Simulation summary

compound & symmetry & system & functional & remark & result \\
\hline
hafnium adatom on rhodium (110) & - & - & PBEsol & the same calculation in r2SCAN+rVV10 missed its lab check on barriers; the adatom is metastable, as it's lower once it enters or rearranges the surface & E$_d$ (hopping, easiest direction) 0.301 eV; activation energy for adatom hopping in the second easiest direction 1.818 eV; adatom–surface atom exchange barrier, E$_{ex}$ 0.480 eV \\
4H-silicon carbide & P6$_3$mc & H–As defect pair (H$_{i}$–As$_{Si}$), k-type Si site, M = 1 μB (q = +1), M = 0 μB (q = 0), metastable structure at q = 0 & HISS & one charge is never the lowest (negative U) & mass-weighted lattice relaxation ΔQ between the +1 and 0 charge states 1.40 amu^½ Å; largest atom displacement on changing charge state, +1/0 0.25 Å \\
a-SiO$_2$ surface at a coverage of 4.1 OH/nm² & - & band of the Si-O stretch of O bonded to Hf and Si (mixed with the symmetric Hf-O stretch of O bonded to Hf and Si; the higher in wavenumber of 2 such; one mode per cell) at the reacting site after the step O-H* + O-HfI3* → (O)2HfI2* + HI (earlier: HfI4 binds at O-H and loses I as HI), lateral cell size 1.5 nm² & PBEsol & not checked against measurements; one small patch, and a learned potential made the glass; the product may have lower forms & infrared intensity per cell for polarization perpendicular to the surface 390 km/mol \\
an O vacancy near the interface of amorphous La2O3 on amorphous HfO2 & - & 4.5 Å into the amorphous La2O3 from interface 2, at a site bonded to 4 La, Fermi level at the VBM of amorphous La2O3, against O2 molecules & HSE06 & one site in one model; not checked against measurements & formation energy, charge state +1 2.50 eV; formation energy, charge state 0 6.54 eV \\
pristine cobalt (0001) substrate & - & F atom (bonded to 3 Co of the surface) of reacted CF2 (split into CF (on Co) and F (on Co)), at a coverage of 1.19/nm² & r2SCAN+rVV10 & other products may be lower & minimum F–Co bond distance to the substrate 2.01 Å; F-Co bond length to surface (max) 2.04 Å; vertical position with respect to the top non-H surface atom prior to adsorption 1.5 Å \\
amorphous InGaZnO4 with 6.9 OH per nm² & - & band of the Ga-O stretch of O bonded to Ga and Si (one mode per cell) at the reacting site before the step O-H* + O-SiH2(NEt2)* → (O)2SiH2* + HNEt2 (earlier: SiH2(NEt2)2 binds at O-H and loses NEt2 as HNEt2), 1.2 nm² cell & PBEsol & not checked against measurements; one small patch, and a learned potential made the glass & infrared intensity per cell for polarization perpendicular to the surface 11 km/mol \\
monoclinic ZrO2 & P21/c & Mn on Zr's site, charge +1, spin 2, about C1 symmetry & PBEsol on HSE06 geometries & - & net unpaired spin on all manganese atoms combined 2.74 electrons; net unpaired spin on all oxygen atoms combined 1.25 electrons; net unpaired spin on all zirconium atoms combined 0.01 electrons \\
alpha-aluminum oxide & - & Ni interstitial (Ni$_{i}$), charge +2, spin 1, about S6 symmetry, nucleus: O with 4 Al at 1.85 to 1.99 Å, 4.62 Å from the atom with the most spin, mean of 6 alike & r2SCAN on HSE06 geometries & in a test radical the isotropic part was over 25% off the all-electron value & ¹⁷O isotropic hyperfine coupling constant -0.81 MHz; uniaxial hyperfine constant b of the oxygen-17 nucleus (A∥ = a + 2b) -0.30 MHz \\